Computed values

(11-2) triclinic Pd2Ni13 surface (P-1)
functional: r2SCAN meta-GGA
surface energy: 2.02 J/m2

(201) orthorhombic BeTiSi surface (Pnma)
functional: r2SCAN meta-GGA
surface energy: 2.32 J/m2

(110) cubic SnCoTi surface (F-43m)
functional: r2SCAN meta-GGA
surface energy: 1.67 J/m2

Zr8ZnAl5 (Cmmm), (111) surface
functional: r2SCAN meta-GGA
surface energy: 1.93 J/m2

Hg3V2O6 (P-1), (01-1) surface
functional: r2SCAN+rVV10
surface energy: 0.41 J/m2

Ir2FeGa (Fm-3m), (111) surface
functional: r2SCAN meta-GGA
surface energy: 2.32 J/m2

(021) monoclinic Nb3BiAgNa11O16 surface (Cm)
functional: r2SCAN meta-GGA
surface energy: 0.50 J/m2

(111) orthorhombic AlZr2GeSi2 surface (Amm2)
functional: r2SCAN meta-GGA
surface energy: 1.58 J/m2